First-principles data

Q: What does r²SCAN give for AlGa2P3 [I-4m2, #119] (+3% (001) biaxial strain)?
A: The E_strain is 15.38 meV per atom and the mean in-plane stress (negative in compression) is 4.002 GPa.

Q: What does PET-MAD-S 1.6 (machine-learned potential) give for SiC (carborundum) [P42/mnm, #136] ([100] axis strained uniaxially by -1%)?
A: The E_strain is 1.012 meV per atom and the axial stress under uniaxial loading (tensile positive) is -2.980 GPa.

Q: What does PET-OMAD-S (machine-learned potential) give for MgZnO2 [P4/nmm] (-1.5% uniaxial strain along [100])?
A: The E_strain is 1.821 meV per atom and the axial stress under uniaxial loading (tensile positive) is -4.192 GPa.

Q: What does MACE-MPA-0 (machine-learned potential) give for GaTaTiC [P-3m1, #164] (-1.5% (0001) biaxial strain)?
A: The E_strain is 6.885 meV per atom and the mean in-plane stress (negative in compression) is -5.339 GPa.

Q: What does optPBE-vdW give for ordered BaS0.2Se0.8 [Immm, #71] ([010] axis strained uniaxially by +1.6%)?
A: The E_strain is 2.166 meV per atom and the axial stress under uniaxial loading (tensile positive) is 1.207 GPa.

Task: estimate the LDA result for hexagonal BaBr2 [P-62m] (-1.5% uniaxial strain along [1-100]).
Answer: E_strain 0.849 meV per atom and axial stress under uniaxial loading (tensile positive) -0.562 GPa

Task: estimate the LDA result for WZ indium monoarsenide ([11-20] axis strained uniaxially by +1%).
Answer: E_strain 0.594 meV per atom and axial stress under uniaxial loading (tensile positive) 0.714 GPa

Task: estimate the LDA result for ordered Sn0.0625Ge0.75Si0.1875 [P3m1, #156] (-3% (0001) biaxial strain).
Answer: E_strain 22.47 meV per atom and mean in-plane stress (negative in compression) -5.562 GPa

Q: What does optB88-vdW give for ceria (ceric oxide) [Fm-3m, #225] (-1.6% (001) biaxial strain)?
A: The E_strain is 7.318 meV per atom and the mean in-plane stress (negative in compression) is -5.428 GPa.

Q: What does LAK give for Cu3Au-type Mn3Ge (-1% (001) biaxial strain) (remark: doubtful)?
A: The E_strain is 0.431 meV per atom and the mean in-plane stress (negative in compression) is -0.626 GPa.

Q: What does PET-OMat-S (machine-learned potential) give for OsLaSi3 [I4mm, #107] (-3% biaxial (001) strain at constant perpendicular cell length)?
A: The E_strain is 28.95 meV per atom and the mean in-plane stress (negative in compression) is -9.012 GPa.

Q: What does MACE-MPA-0 (machine-learned potential) give for RhTiAs [F-43m, #216] (+2% axial strain along [111] at fixed cross-section)?
A: The E_strain is 4.505 meV per atom and the axial stress under uniaxial loading (tensile positive) is 4.120 GPa.